Calculations on Ni2SiAs (space group No. 31) with DFT (r2SCAN) yield a formation energy from the elements of -0.33 eV per atom.